oxygen vacancy (V_O) in amorphous indium zinc oxide with In:Zn = 5:1, 174-atom supercell, sample 3 by HISS (remark: a learned potential made the glass; not checked against measurements; corrected for the glass's own relaxation) → migration energy for long-range transport measured from the global-minimum site, charge state +2 1.63 eV
W interstitial in a-Ta4N, relaxed from the largest voids, site-averaged by DFT-r2SCAN (remark: this method missed its lab check; a learned potential made the glass; single hops understate the barrier to diffusion) → Em of the easiest single hop 2.30 eV, transition-state solution energy for the easiest hop, relative to bulk tungsten 3.05 eV
cyclo[CH2CH2CHCHCH]/tetragonal MoSi2(112) (Si-terminated) by rev-vdW-DF2 (remark: the surface itself rearranges) → sum of net atomic Bader charges over the adsorbate -1.70 e, adsorption-induced work function change at a coverage of one adsorbate per 1.24 nm² -0.41 eV, highest adsorbate normal-mode frequency (harmonic approximation) 2978 cm⁻¹
gas-phase ion-pair formation e⁻ + Se(OH)(OMe) → Se(OMe)⁺ + OH⁻ + e⁻ by B2GP-PLYP-D3(BJ)//ωB97X-D3(BJ) (remark: not checked against measurements) → thermochemical reaction threshold ΔE(0 K) 9.71 eV
reduced-density amorphous InGaZnO4 (ρ = 5.24 g cm⁻³), Ga atom (bonded to 4 O at 1.80 to 1.87 Å), no defects, quench #3 by DFT-r2SCAN (remark: such values missed their lab check; a learned potential made the glass) → ⁷¹Ga quadrupolar coupling constant C_Q -15.4 MHz, EFG asymmetry parameter η 0.89
gas-phase reaction InMe2(nBu) → InHMe2 + C4H8, C4H8: 1-butene by r²SCAN-D4//PBE0-D3(BJ) (remark: not checked against measurements) → ΔH‡ (298 K), one step 123.8 kJ mol⁻¹
Ge-doped polar orthorhombic ZrO2 (Pca2₁) with Ge on 6.25% of cation sites, (111) thin film, in-plane biaxial strain +1%, one Zr30Ge2O64 quasirandom supercell, homogeneous ferroelectric switching along the Pbcm path in which O²⁻ penetrates the cation planes by r²SCAN+rVV10 → mean anion–cation relative displacement 0.829 Å, mean effective charge of an anion over its switching displacement -2.03 e
pair of neutral Al and Pd atoms in vacuum, energies in the center-of-mass system, collision at zero impact parameter, lowest state found by scalar-relativistic Hartree-Fock (remark: not checked against measurements) → closest-approach distance at 1000 eV 0.521 Å, closest-approach distance at 3000 eV 0.3516 Å
an isolated pair of neutral S and I atoms, lowest electronic state found, relative to the separate atoms by scalar-relativistic CCSD(T) (remark: not checked against measurements) → interaction energy at a separation of 0.4 Å 2834.7 eV, interaction energy at a separation of 0.5 Å 1548.2 eV, interaction energy at a separation of 0.6 Å 923.8 eV, interaction energy at a separation of 0.7 Å 556.4 eV, interaction energy at a separation of 0.8 Å 348.1 eV, interaction energy at a separation of 0.9 Å 228.6 eV
(11-20)-cut slab of B4 (wurtzite, P63mc) AlN with 10 cationic layers and vacuum on both sides, 27 Å² surface cell, 1 HF added to each of the top and bottom faces by r²SCAN+rVV10 (remark: not checked against measurements) → surface stress fxx (x along the 4.97 Å cell edge, tensile > 0) -0.80 N/m, transverse surface stress (90° to the 4.97 Å cell axis, tensile > 0) -1.48 N/m, magnitude of the surface stress fxy (x along the 4.97 Å cell edge) 0.01 N/m
Al (Fm-3m), cleavage through a sheet of Os on Al sites in the (111) plane, 3.63 Os per nm² or 1 per 4 primitive cells of the plane, neutral cell, cut between atomic planes 2.30 Å apart by PBEsol on rescaled r²SCAN geometries (remark: not checked against measurements) → relaxed cleavage energy (sum over both faces) 2.27 J/m²
solid LiF (Fm-3m), etch reaction LiF(s) + CO(g) → LiF(CO)(g) by ωB97M-V//r²SCAN+rVV10 (remark: only r2SCAN+rVV10 has a lab check's verdict) → overall reaction energy, normalized per atom removed 2.66 eV
BN (F-43m), interstitial P, charge +3, no free-carrier scattering, 1e20 defects/cm³ by HSE06 (partly with r²SCAN force constants) + T-matrix and Boltzmann transport (remark: the same calculation in r2SCAN missed its lab check on dopants that give free carriers; the defect's scattering is probably a little low; from a small supercell, whose images affect the defect strongly) → thermal conductivity (lattice part, 200 K) 610 W/(m·K), thermal conductivity (lattice part, 400 K) 258 W/(m·K), thermal conductivity (lattice part, 600 K) 212 W/(m·K)
gas-phase ion-pair formation e⁻ + Hf(CH2tBu)Cl3 → Hf(CH2tBu)Cl2⁺ (rearranged) + Cl⁻ + e⁻ by r²SCAN-D4//ωB97X-D3(BJ) (remark: not checked against measurements) → thermochemical reaction threshold ΔE(0 K) 7.91 eV
amorphous Si3N4 surface with 4.3 NH2 nm⁻² and 4.3 NH nm⁻², reaction C5H7O2* + H2O → Hacac + OH* at a full inhibitor layer of acetylacetone (enol) (bound by Hacac + NH2* → C5H7O2* + NH3; 3.4 per nm²), in-plane cell area 1.16 nm² by optB88-vdW//r²SCAN+rVV10 (remark: r2SCAN+rVV10 missed its lab check on layers' densities and losses; its edge-sharing tetrahedra may be unusually reactive; one patch of a glass that a learned potential made; the slab has a lower form) → ΔE, separated reactants → adsorbed products -0.82 eV, reaction energy from the separated reactants to the separated products -0.03 eV, desorption energy of the gaseous by-product 0.79 eV
BHBr2* dissociation to BBr2* + H* at the (110) surface of tungsten by RPBE//rev-vdW-DF2 (remark: not checked against measurements) → energy of reaction with all species adsorbed separately 0.11 eV
polar dissociation of an isolated TaF5(NH3) molecule to TaF5⁻ and NH3⁺ by electron impact by B2GP-PLYP-D3(BJ)//ωB97X-D3(BJ) (remark: not checked against measurements) → thermochemical reaction threshold ΔE(0 K) 10.30 eV
diamond cubic Si (Fd-3m), Zn on Si's site next to interstitial Fe, charge -1, spin 3/2, about C3v symmetry, nucleus: Si with 4 Si at 2.34 to 2.39 Å and 1 Fe at 2.46 Å, 2.46 Å from the atom with the most spin, mean of 3 alike by r²SCAN on HSE06 geometries → site spin magnetisation (Voronoi-cell integration) 0.039 electrons
reaction of [Zn(H2O)6]²⁺ with C3H5NO2S²⁻ in water to give [Zn(C3H5NO2S)(H2O)2] and 4 H2O, ligand, in any protonation state: L-cysteinate by ωB97M-V/SMD//B3LYP-D4 with 12 explicit outer waters (remark: this method missed its lab check; the method's mean absolute error on like measurements is 1.8 log units) → log10 of the complex formation constant at 25 °C 13.3, standard Gibbs free energy change for the reaction at 25 °C -75.7 kJ mol⁻¹
dissociation of adsorbed Ni(CO)4 into adsorbed Ni(CO)3 and CO on Ni/Si-terminated NiSi(010) (lattice parameters b < a < c) by rev-vdW-DF2 (remark: this method missed its lab check; it probably has a faster way to split) → activation barrier relative to the adsorbed reactant 0.24 eV, transition-state energy referenced to the vapor-phase reactant -1.33 eV
gaseous Rh(NH2), name: amidorhodium by ωB97M-V without VV10//ωB97X-D3(BJ) (remark: not checked against measurements) → mean electronic polarisability at zero frequency 6.98 Å3
CdSe (cadmium(II) selenide) (P6_3mc), (0001) I2 intrinsic stacking fault by DFT-r2SCAN → planar fault energy 1.3 mJ/m², unrelaxed fault energy 1.4 mJ/m²
bcc Mo(110)/CsCl-type ScAl(110) interface, stacking from bottom to top, 9:4 coincidence cell, strain ≤ 0.4%, close-packed rows rotated by 19° from one crystal to the next by RPBE (remark: the same calculation in r2SCAN missed its lab check; an idealized interface) → work of adhesion between the lower Mo and the upper ScAl 3.03 J/m²
a-SiO2 (4.1 OH/nm²), reaction [C4H12NSi]* + Mo(PhEt)2 → [C4H12NSi]Mo(PhEt)* + PhEt (Mo(PhEt)2 = bis(ethylbenzene)molybdenum) at a full inhibitor layer of bis(dimethylamino)dimethylsilane (bound by SiMe2(NMe2)2 + H* → SiC4H12N* + C2H7N; 2.1 per nm²), in-plane cell area 1.45 nm² by optB88-vdW//r²SCAN+rVV10 (remark: not checked against measurements; from a constrained structure, not a true saddle; one patch of a glass that a learned potential made; the slab has a lower form) → transition-state energy relative to the separated reactants 0.84 eV, activation energy from the adsorbed state 1.90 eV
the gas-phase dissociation SiMeF3 → SiF3 + CH3 by r²SCAN-D4//ωB97X-D3(BJ) (remark: not checked against measurements) → ΔE_diss(0 K) 4.05 eV
hydrolysis of the Si–N bond in the silicon nitride cluster model Si(NH2)2F-NHSiH3 by water in aqueous solution, +2 explicit H2O, pure H2O, associative by r²SCAN-D4/SMD//B3LYP-D4 (remark: this method missed its lab check; in ωB97M-V/SMD it lies below a neighboring minimum, so is no barrier from that side) → relative Gibbs energy of the third transition state (hydrogen transfer, 25 °C, separated reactants = 0) 9.5 kJ mol⁻¹, relative Gibbs energy of TS4 (hydrogen transfer, 25 °C, separated reactants taken as zero) 9.5 kJ mol⁻¹
gaseous GaMeEt, name: ethyl(methyl)gallium by ωB97M-V without VV10//ωB97X-D3(BJ) (remark: not checked against measurements) → mean electronic polarisability at zero frequency 11.9 Å3
pair of neutral Ba and Hf atoms in vacuum, state: lowest found, energy reference: free atoms by scalar-relativistic Hartree-Fock (remark: not checked against measurements) → interaction energy at a separation of 0.4 Å 8523.9 eV, interaction energy at a separation of 0.45 Å 5883.1 eV, interaction energy at a separation of 0.5 Å 4198.4 eV, interaction energy at a separation of 0.6 Å 2296.6 eV, interaction energy at a separation of 0.7 Å 1317.8 eV, interaction energy at a separation of 0.8 Å 787.6 eV
C (Fd-3m), interstitial O, neutral by PBEsol (partly with r²SCAN force constants) + T-matrix and Boltzmann transport (remark: the same calculation in r2SCAN missed its lab check; from a small supercell, whose images affect the defect strongly) → κL at 300 K with 1 × 10¹⁷ defects/cm³ 2310 W/(m·K), phonon thermal conductivity at 300 K and a defect density of 1 × 10¹⁸ cm⁻³ 2260 W/(m·K), lattice thermal conductivity at 300 K for a defect concentration of 1 × 10¹⁹ cm⁻³ 1900 W/(m·K), lattice thermal conductivity κL (300 K, 1e20 defects/cm³) 999 W/(m·K), κph (T = 300 K, n_def = 1 × 10²¹ cm⁻³) 361 W/(m·K)
decomposition of the NO adsorbate to N and O adatoms on mixed Al/Ni-terminated NiAl(110) by harmonic transition-state theory on r²SCAN+rVV10//rev-vdW-DF2 (remark: the same calculation in rev-vdW-DF2 missed its lab check on barriers) → log₁₀ of the forward rate constant kf (s⁻¹) at 200 °C 9.9, log₁₀ of the forward rate constant kf (s⁻¹) at 300 °C 10.4, log₁₀ of the forward rate constant kf (s⁻¹) at 400 °C 10.8, log10 kb (s⁻¹ per site, unit coverages) at 300 °C -13.0
single Ir adatom at a B-type step on Ir(111) with Si in every other edge site by r²SCAN+rVV10 (remark: this method missed its lab check on metal adatoms; the adatom is metastable, as it's lower once it enters or rearranges the surface; the program warned about an electronic state; the added element's arrangement is assumed) → adsorption energy at the step foot, relative to the free atom (negative = bound) -6.905 eV
Mg (P63/mmc), coherent twin boundary on (10-11) by RPBE on r²SCAN geometries (remark: not checked against measurements) → planar fault energy 81.8 mJ/m²